intermetallic Co2RhAl4 [R-3m, #166] by PET-OMat-S (machine-learned potential) -> enthalpy of formation -0.61 eV atom⁻¹
intermetallic Co5Al4 [I4/mmm, #139], -3% (001) biaxial strain by PBEsol+DMFT -> largest long-lived d-shell local moment in the paramagnetic state 0.396 μ_B, max. d-shell μ_inst 1.420 μ_B, m*/m_band 1.684
Ti7FeN2 [Fm-3m] by MACE-MPA-0 (machine-learned potential) (remark: not the ground state) -> incompressibility 151 GPa
CdHgS2 [R3m] by DFT (PBEsol) (remark: doubtful: the gap is so narrow that the bands may be crossed or inverted) -> computed bandgap energy 0.10 eV
intermetallic Mn2Fe4CoNi5 [Pmm2, #25] by hybrid DFT (HSE06) -> DOS within ~0.4 eV of E_F 0.378 states/eV per atom, spin polarisation near the Fermi level -43.62 %, largest local magnetic moment (spin contribution) 3.753 μ_B
HfSi5N8 [I-4] by LDA (VWN) -> computed bandgap energy 3.34 eV
Ge2N2O [Cmc21, #36], ε_[100] = +1.5%, uniaxial by DFT (PBEsol) -> computed bandgap energy 2.56 eV
MgZnGa2Al2O8 [Imm2], -0.5% biaxial strain in the (001) plane by DFT (r2SCAN) -> V/N 9.9 Å³ per atom
intermetallic Ti3Cu4 [I4/mmm, #139] by PBEsol+DMFT -> largest long-lived d-shell local moment in the paramagnetic state 0.379 μ_B, max. d-shell μ_inst 1.698 μ_B, m*/m_band 1.337
Cs2ScBr5 [P4/mmm] by DFT (PBEsol) -> V/N 38.9 Å³ per atom
Na2Zn2GeSn [P-6m2] by DFT (r2SCAN) -> enthalpy of formation -0.09 eV atom⁻¹
FeMg6Ge2 [P-62m], -4.5% biaxial strain in the (11-20) plane by DFT (LDA) -> net magnetic moment μ 0.20 μB/atom